Simulation summary

Formula; Space group; System; lab value; Method; Calculated band gap [eV]
SnGe2Se3; C2/m; +0.75% biaxial strain in the (010) plane; -; DFT-LDA; 0.24
AlTaO4; Pc; -; -; HSE06@PBE; 5.23
Li4BN2Cl; P4/mmm, #123; -; -; HSEsol; 3.44
Tl3AsS3; R3m, #160; -; -; WC; 0.65
GaBO2S; Ima2; +1.2% shear strain between [010] and [001]; -; DFT (r2SCAN); 2.11
cubic AlAs; -; uniaxially strained by -2% along [111]; unstrained AlAs (F-43m): band gap 2.16 eV (approximate); GW (G0W0 from PBE); 1.93
ordered MoS0.5SeTe0.5; P3m1, #156; uniaxially strained by -2.25% along [0001]; -; PBE+D3(BJ); 0.28
SnSi3CGe3; Pmm2; -3.6% biaxial strain in the (001) plane; -; DFT-LDA; 0.00